| Crystal | System | Method | Remark | Transition level above valence band of In0.5Ga0.5As (+2/+1) [eV] | Transition level above valence band of In0.5Ga0.5As (+1/0) [eV] |
|---|---|---|---|---|---|
| As on Ga's site near the interface of Al2O3 on As-terminated In0.5Ga0.5As(001) | 8.4 Å into the In0.5Ga0.5As from interface 2, the lower As-terminated (001) face of In0.5Ga0.5As against Al2O3, at a site bonded to 4 As | r2SCAN | one site in one model; one charge is only metastable; the same calculation in HSE06 missed its lab check | -0.07 | 0.22 |